Computed values

revPBE gives intermetallic W3Ag [No. 10] a density of states within about 0.2 eV of the Fermi energy of 0.721 states/eV per atom.
DFT (r2SCAN) predicts that intermetallic AgCo2Al3 [No. 10] has a density of states within about 0.2 eV of the Fermi energy of 0.508 states/eV per atom.
DFT-PBEsol gives zirconium tungsten molybdenum nitride (ZrW2MoN4) [No. 10] (-2% (001) biaxial strain) a density of states within about 0.2 eV of the Fermi energy of 0.401 states/eV per atom, an energy relative to the unstrained structure of 19.76 meV per atom and a mean in-plane stress σ∥ (positive = tensile) of -15.56 GPa.
DFT (LDA) predicts that lithium platinum osmium oxide (Li2PtOsO6) [No. 148] has a density of states within about 0.2 eV of the Fermi energy of 0.423 states/eV per atom.
DFT-PBEsol predicts that Ti2CSn MAX phase (+1.6% (0001) biaxial strain) has a density of states within about 0.2 eV of the Fermi energy of 0.461 states/eV per atom, an energy relative to the unstrained structure of 7.475 meV per atom and a mean in-plane stress σ∥ (positive = tensile) of 4.962 GPa.
DFT (r2SCAN) gives lead silicide (Pb3Si5) [No. 38] a density of states within about 0.2 eV of the Fermi energy of 0.178 states/eV per atom.
DFT-PBEsol predicts that intermetallic Ag2CuNi [No. 123] (pressure: 16 GPa) has a density of states within about 0.2 eV of the Fermi energy of 0.507 states/eV per atom.
AM05 gives nickel germanide (Ni2Ge) [No. 194] a density of states within about 0.2 eV of the Fermi energy of 0.617 states/eV per atom.
revPBE gives tantalum germanide (TaGe) [No. 216] a density of states within about 0.2 eV of the Fermi energy of 0.857 states/eV per atom and a Fermi velocity averaged over the Fermi surface of 3.615 10⁵ m/s.
DFT-PBE gives HfTa2TiSi4 [Pmmm] (at 15 GPa) a density of states within about 0.2 eV of the Fermi energy of 0.444 states/eV per atom.
DFT (r2SCAN) predicts that intermetallic NbRuCuAl [No. 47] (under biaxial strain of +2.4% in the (001) plane, other dimensions fixed) has a density of states within about 0.2 eV of the Fermi energy of 0.468 states/eV per atom, a Fermi velocity averaged over the Fermi surface of 5.259 10⁵ m/s, an energy relative to the unstrained structure of 24.21 meV per atom and a mean in-plane stress σ∥ (positive = tensile) of 10.70 GPa.
DFT-PBEsol predicts that nickel platinum silicide (Ni3PtSi4) [No. 6] (uniaxial strain ε = +1.2% along [001]) has a density of states within about 0.2 eV of the Fermi energy of 0.296 states/eV per atom, an energy relative to the unstrained structure of 0.956 meV per atom and a uniaxial stress (tension positive) of 1.859 GPa.